zinc-blende GaAs (F-43m), Pd_Ga, spin state with total moment 2 μB for defect charge +1 and 3 μB for defect charge 0 by DD-r2SCAN (remark: the spin is unsure; such values missed their lab check) => Eem for electron capture at q = +1 (vertical, if radiative) 1.15 eV, optical ionization energy (vertical) for electron detrapping from charge 0 1.27 eV, vertical optical emission energy, defect to valence band, charge 0 before capture 0.08 eV, vertical photoionization energy for hole emission from charge state +1 0.20 eV
4H-SiC, C_Si–V_Si pair, Si(h)–Si(h) pair, M = 1 μB (q = +1), M = 0 μB (q = 0) by HISS (remark: the same atoms are lower as another defect; may be a broken-symmetry spin state; the spin is unsure; such values missed their lab check) => Eem for electron capture at q = +1 (vertical, if radiative) 1.75 eV, vertical photoionization energy for hole emission from charge state +1 1.93 eV
hexagonal La2O3 (P-3m1), N_O, spin state with total moment 1 μB for defect charge +2 and 0 μB for defect charge +1 by HISS (remark: one charge is never the lowest (negative U); the host also self-traps holes; such values missed their lab check) => vertical optical emission energy, defect to valence band, charge +1 before capture 1.30 eV, vertical photoionization energy for hole emission from charge state +2 3.97 eV
alpha-quartz SiO2, V_O–V_O pair, total spin moment of 1 μB in the +1 charge state and 0 μB in the 0 charge state, with a metastable structure in the +1 charge state by DD-r2SCAN (remark: one charge is never the lowest (negative U); such values missed their lab check) => Eem for electron capture at q = +1 (vertical, if radiative) 4.82 eV, optical ionization energy (vertical) for electron detrapping from charge 0 9.24 eV, vertical optical emission energy, defect to valence band, charge 0 before capture 1.34 eV, vertical photoionization energy for hole emission from charge state +1 5.76 eV
HfSiO4 (I41/amd), N on O's site, net spin 1 μB at charge 0 and 0 μB at charge -1 by HSE06 hybrid DFT (remark: such energies were too low in their lab check) => Eem for electron capture at q = 0 (vertical, if radiative) 3.38 eV, optical ionization energy (vertical) for electron detrapping from charge -1 5.89 eV, vertical optical emission energy, defect to valence band, charge -1 before capture 1.36 eV, vertical photoionization energy for hole emission from charge state 0 3.87 eV
monoclinic HfO2 (P2_1/c), N_O–V_O pair, first O site 3-coordinate by Hf, mean 2.08 Å, second O site 3-coordinate by Hf, mean 2.08 Å, spin-only moments 0 μB (charge +3) and 1 μB (charge +2), charge +2 in a higher-lying local minimum by DD-r2SCAN (remark: one charge is never the lowest (negative U); the host also self-traps holes; such values missed their lab check) => vertical optical emission energy, defect to valence band, charge +2 before capture 2.87 eV, vertical photoionization energy for hole emission from charge state +3 5.40 eV
c-Si, B_Si–Fe_i pair, spin state with total moment 4 μB for defect charge +1 and 3 μB for defect charge 0 by HISS (remark: such values missed their lab check) => Eem for electron capture at q = +1 (vertical, if radiative) 1.10 eV, optical ionization energy (vertical) for electron detrapping from charge 0 1.31 eV, vertical optical emission energy, defect to valence band, charge 0 before capture 0.11 eV, vertical photoionization energy for hole emission from charge state +1 0.32 eV
HfZrO4 (Pc), Mg_Hf–V_O pair, at an O site coordinated by 2 Hf and 1 Zr (mean distance 2.11 Å), magnetic moment 0 μB in charge state 0 and 1 μB in charge state -1 by HISS (remark: the host also self-traps holes; such values missed their lab check) => vertical optical emission energy, defect to valence band, charge -1 before capture 3.85 eV, vertical photoionization energy for hole emission from charge state 0 6.27 eV
CuAu-type InGaAs2, Cr_Ga, spin state with total moment 3 μB for defect charge 0 and 4 μB for defect charge -1 by HSE06 hybrid DFT (remark: such energies were too low in their lab check) => Eem for electron capture at q = 0 (vertical, if radiative) 0.09 eV, optical ionization energy (vertical) for electron detrapping from charge -1 0.39 eV, vertical optical emission energy, defect to valence band, charge -1 before capture 0.24 eV, vertical photoionization energy for hole emission from charge state 0 0.54 eV
monoclinic Ga2O3, Be_Ga–V_O pair, CN(Ga site) = 6 O at 2.00 Å on average, CN(O site) = 3 Ga at 1.87 Å on average, total moment 1 μ_B in the 0 charge state and 0 μ_B in the -1 charge state, using the metastable structure of the 0 charge state by DD-r2SCAN (remark: one charge is never the lowest (negative U); the host also self-traps holes; such values missed their lab check) => vertical optical emission energy, defect to valence band, charge -1 before capture 1.78 eV, vertical photoionization energy for hole emission from charge state 0 4.67 eV
wurtzite GaN (P6_3mc), Cd_Ga–Cd_Ga pair, spin state with total moment 2 μB for defect charge 0 and 1 μB for defect charge -1 by r2SCAN meta-GGA (remark: such energies were too low in their lab check) => Eem for electron capture at q = 0 (vertical, if radiative) 1.94 eV, optical ionization energy (vertical) for electron detrapping from charge -1 2.28 eV, vertical optical emission energy, defect to valence band, charge -1 before capture 0.08 eV, vertical photoionization energy for hole emission from charge state 0 0.42 eV
cubic GaP, Ag_Ga, spin state with total moment 1 μB for defect charge -1 and 0 μB for defect charge -2 by HSE06 hybrid DFT (remark: such energies were too low in their lab check) => Eem for electron capture at q = -1 (vertical, if radiative) 1.28 eV, optical ionization energy (vertical) for electron detrapping from charge -2 1.55 eV, vertical optical emission energy, defect to valence band, charge -2 before capture 0.70 eV, vertical photoionization energy for hole emission from charge state -1 0.98 eV